(010)-oriented orthorhombic YMoO3 surface [Pnma] by DFT (r2SCAN) (remark: may be polar) → surface energy 1.77 J/m2
(210)-oriented cubic Sc3ReO surface [Pm-3m] by DFT (r2SCAN) → surface energy 1.57 J/m2
(110)-oriented orthorhombic Ir2Pd surface [Immm] by DFT (r2SCAN) → surface energy 2.09 J/m2
(10-2)-oriented triclinic ordered Mg2In2.5Ga0.5 surface [P-1] by DFT (r2SCAN) → surface energy 0.45 J/m2
(0001)-oriented trigonal Ti3NbAl2 surface [P-3m1] by DFT (r2SCAN) → surface energy 2.15 J/m2
Ir2NbAl [Fm-3m], (331) surface by DFT (r2SCAN) (remark: perhaps lowered by a distortion) → surface energy 1.43 J/m2
LiNi2P2 [I4/mmm], (102) surface, no spin by DFT (r2SCAN) → surface energy 0.98 J/m2
(001)-oriented orthorhombic ordered TiGe1.5Si0.5 surface [Pmma] by DFT (r2SCAN) → surface energy 1.21 J/m2
Sr3Ga2P4 [C2/c], (001) surface by r2SCAN+rVV10 → surface energy 0.80 J/m2
(112)-oriented tetragonal BaAgTe2 surface [P4/nmm] by DFT (r2SCAN) → surface energy 0.36 J/m2
(010)-oriented monoclinic Zr3Sn4Sb2 surface [C2] by DFT (r2SCAN) → surface energy 1.02 J/m2
Sr3BiN [P63/mmc], (11-20) surface by DFT (r2SCAN) → surface energy 0.72 J/m2
(110)-oriented cubic Ti6Ir7Ga16 surface [Fm-3m] by DFT (r2SCAN) → surface energy 1.36 J/m2
(001)-oriented monoclinic Cd2InBi5 surface [C2/m] by r2SCAN+rVV10 (remark: perhaps lowered by a distortion) → surface energy 0.46 J/m2
ErPd3S4 [Pm-3n], (111) surface by RPBE (remark: perhaps lowered by a distortion) → surface energy 0.49 J/m2
TaN [P-62m], (10-11) surface by r2SCAN+rVV10 → surface energy 2.93 J/m2
(11-23)-oriented rhombohedral Ni6ZnGa8 surface [R-3], no spin by DFT (r2SCAN) → surface energy 1.43 J/m2
(01-12)-oriented rhombohedral Pt9Ag17As surface [R3m] by DFT (r2SCAN) → surface energy 1.23 J/m2
(100)-oriented monoclinic AgCdGaSe3 surface [Cm] by DFT (r2SCAN) (remark: may be polar) → surface energy 0.42 J/m2
Sr3AlGe2 [C2/m], (001) surface by DFT (r2SCAN) → surface energy 0.51 J/m2
(210)-oriented triclinic CaMg7Cd8Te4Se12 surface [P1] by DFT (r2SCAN) → surface energy 0.40 J/m2
(10-11)-oriented trigonal In5As3Se3 surface [P31m] by DFT (r2SCAN) → surface energy 0.56 J/m2
(310)-oriented tetragonal Sc4TiN4 surface [I4/m] by DFT (r2SCAN) → surface energy 1.46 J/m2
(011)-oriented orthorhombic WNi6Zn surface [Cmmm] by DFT (r2SCAN) → surface energy 2.29 J/m2
(010)-oriented orthorhombic BaPd3Au2 surface [Cmmm] by DFT (r2SCAN) → surface energy 1.14 J/m2
(013)-oriented orthorhombic Y2Ir2Al surface [Immm] by DFT (LDA) → surface energy 1.63 J/m2
Cd5In2Te8 [I-4m2], (301) surface by r2SCAN+rVV10 (remark: perhaps lowered by a distortion) → surface energy 0.45 J/m2
KGe3Te4 [Cmmm], (010) surface by r2SCAN+rVV10 → surface energy 0.14 J/m2
bcc Fe [Im-3m], (100) surface by DFT (r2SCAN) → surface energy 2.35 J/m2; vs experimental value: Fe (δ, Im-3m): mean surface energy = 2.22 J/m² (high temperature, near melting point)
Ti2GaN [P63/mmc], (10-10) surface by r2SCAN+rVV10 → surface energy 2.02 J/m2
(113)-oriented tetragonal Ni6InSi surface [P4/mmm] by DFT (r2SCAN) → surface energy 1.85 J/m2
GaZr6N3 [P21/m], (100) surface by DFT (LDA) → surface energy 1.94 J/m2